Simulation summary

At the PBE level, PbTi2SnO6 [P4/mmm] (remark: doubtful) shows an effective mass of electrons of 0.69 m_e.

According to PBE, Ta2NbPS10 [Pmm2] (at 1.5 GPa) (remark: doubtful: the cells may differ in a second way, such as a distortion that only some of them made, so their differences needn't come from the stated change) has a density of states N(E) averaged over approximately EF ± 0.4 eV of 0.393 states/eV per atom.